{"compound": "BaLa3Se4", "space_group": "P63/mmc, No. 194", "method": "r2SCAN+rVV10", "calculated band-gap energy [eV]": 0.00}
{"compound": "thoreaulite (O6SnTa2)", "method": "DFT-r2SCAN", "calculated band-gap energy [eV]": 2.45}
{"compound": "C2CaMnO6", "space_group": "R-3, No. 148", "method": "DFT-HSE06", "calculated band-gap energy [eV]": 5.45}
{"compound": "Pt8Sb", "space_group": "I4/mmm, No. 139", "method": "DFT-r2SCAN", "calculated band-gap energy [eV]": 0.00}